{"compound": "monoclinic HfO₂", "system": "Si–Ta complex (SiHf–TaHf), net charge -1 e", "method": "DFT-r2SCAN", "remark": "such values missed their lab check", "initial-state O 1s BE shift vs. pristine bulk (one atom at 3.2 Å from the defect center, lower-valued of 2 distinct environments there) [eV]": -0.85, "O 1s BE shift vs. defect-free bulk in the initial-state approximation (single atom 3.2 Å from the defect centre, higher-valued of 2 environments at this distance) [eV]": -0.73, "initial-state O 1s core-level binding energy shift relative to the pristine crystal for an atom 3.4 Å from the defect center [eV]": -0.34, "initial-state O 1s core-level binding energy shift relative to the pristine crystal for an atom 3.5 Å from the defect center [eV]": 0.01, "initial-state O 1s core-level binding energy shift relative to the pristine crystal for an atom 3.7 Å from the defect center [eV]": 0.12, "initial-state O 1s core-level binding energy shift relative to the pristine crystal for an atom 4.0 Å from the defect center [eV]": 0.12}
{"compound": "MgO", "space_group": "Fm-3m", "system": "Cd on Mg's site, charge 0", "method": "DFT-r2SCAN", "remark": "such values missed their lab check", "average change in oxygen 1s binding energy from its perfect-crystal value for 6 atoms 2.2 Å from the defect center (initial-state approximation) [eV]": 0.12}
{"compound": "monoclinic ZrO2", "space_group": "P21/c", "system": "N on O's site next to Sr on Zr's site, charge -1, on the O site with 3 Zr at 2.05 to 2.16 Å", "method": "DFT-r2SCAN", "remark": "such values missed their lab check", "initial-state O 1s core-level binding energy shift relative to the pristine crystal for an atom 2.5 Å from the defect center [eV]": -0.41, "O 1s E_B(defective) − E_B(pristine), initial state only, single atom, 3rd highest value of 3 kinds of site at 2.7 Å from the defect centre [eV]": -0.78, "O 1s BE shift vs. defect-free bulk in the initial-state approximation (single atom 2.7 Å from the defect centre, 2nd highest in value of 3 environments at this distance) [eV]": 0.15, "initial-state ΔE_B(O 1s), defective minus perfect crystal, for a single atom 2.7 Å from the defect centre (highest signed value of 3 site types there) [eV]": 1.94, "initial-state O 1s BE shift vs. pristine bulk (one atom at 3.0 Å from the defect center, lower-valued of 2 distinct environments there) [eV]": -0.35, "O 1s BE shift vs. defect-free bulk in the initial-state approximation (single atom 3.0 Å from the defect centre, higher-valued of 2 environments at this distance) [eV]": 0.19}
{"compound": "HfO₄Zr", "space_group": "Pc", "system": "Sc–Si complex (ScHf–SiHf), polar orthorhombic phase, alternating Hf/Zr (001) layers, charge state -1", "method": "DFT-r2SCAN", "remark": "such values missed their lab check", "initial-state O 1s core-level binding energy shift relative to the pristine crystal for an atom 1.4 Å from the defect center [eV]": -0.04, "initial-state O 1s core-level binding energy shift relative to the pristine crystal for an atom 1.5 Å from the defect center [eV]": -0.79, "initial-state O 1s core-level binding energy shift relative to the pristine crystal for an atom 2.3 Å from the defect center [eV]": 0.39, "initial-state O 1s core-level binding energy shift relative to the pristine crystal for an atom 2.4 Å from the defect center [eV]": -0.28, "initial-state O 1s core-level binding energy shift relative to the pristine crystal for an atom 2.6 Å from the defect center [eV]": 0.40, "initial-state O 1s core-level binding energy shift relative to the pristine crystal for an atom 2.8 Å from the defect center [eV]": -0.22}
{"compound": "alpha-quartz O₂Si", "space_group": "P3₂21", "system": "Hf–Li complex (Hf_Si–Liᵢ), net charge +1 e", "method": "DFT-r2SCAN", "remark": "such values missed their lab check", "average change in oxygen 1s binding energy from its perfect-crystal value for 2 atoms 1.4 Å from the defect center (initial-state approximation) [eV]": 1.10, "average change in silicon 2p binding energy from its perfect-crystal value for 2 atoms 2.8 Å from the defect center (initial-state approximation) [eV]": 0.73, "average change in oxygen 1s binding energy from its perfect-crystal value for 2 atoms 2.9 Å from the defect center (initial-state approximation) [eV]": 0.55, "average change in oxygen 1s binding energy from its perfect-crystal value for 2 atoms 3.2 Å from the defect center (initial-state approximation) [eV]": 1.43, "average change in oxygen 1s binding energy from its perfect-crystal value for 2 atoms 3.6 Å from the defect center (initial-state approximation) [eV]": 0.80, "initial-state Si 2p core-level binding energy shift relative to the pristine crystal for an atom 3.8 Å from the defect center [eV]": 0.48}
{"compound": "corundum (Al₂O₃)", "system": "C–F complex (CO–FO), net charge -3 e", "method": "DFT-r2SCAN", "remark": "such values missed their lab check", "initial-state O 1s core-level binding energy shift relative to the pristine crystal for an atom 2.1 Å from the defect center [eV]": -1.32, "initial-state O 1s BE shift vs. pristine bulk (one atom at 2.6 Å from the defect center, lower-valued of 2 distinct environments there) [eV]": -1.73, "O 1s BE shift vs. defect-free bulk in the initial-state approximation (single atom 2.6 Å from the defect centre, higher-valued of 2 environments at this distance) [eV]": -1.03, "initial-state O 1s core-level binding energy shift relative to the pristine crystal for an atom 2.8 Å from the defect center [eV]": -2.50, "initial-state O 1s core-level binding energy shift relative to the pristine crystal for an atom 3.0 Å from the defect center [eV]": -1.98, "initial-state O 1s core-level binding energy shift relative to the pristine crystal for an atom 3.4 Å from the defect center [eV]": -1.25}
{"compound": "A-type La₂O₃", "system": "Al–Zr complex (AlLa–ZrLa), net charge -1 e", "method": "DFT-r2SCAN", "remark": "such values missed their lab check", "initial-state O 1s core-level binding energy shift relative to the pristine crystal for an atom 1.3 Å from the defect center [eV]": 0.21, "initial-state O 1s core-level binding energy shift relative to the pristine crystal for an atom 1.4 Å from the defect center [eV]": 0.17, "average change in oxygen 1s binding energy from its perfect-crystal value for 2 atoms 2.7 Å from the defect center (initial-state approximation) [eV]": 0.22, "average change in oxygen 1s binding energy from its perfect-crystal value for 2 atoms 2.9 Å from the defect center (initial-state approximation) [eV]": 0.07, "initial-state ΔE_B(O 1s) w.r.t. perfect crystal (avg. of 2 atoms at r = 3.7 Å from defect center, lower-valued of 2 site types at this r) [eV]": -0.28, "O 1s BE shift vs. defect-free bulk in the initial-state approximation (single atom 3.7 Å from the defect centre, higher-valued of 2 environments at this distance) [eV]": 0.44}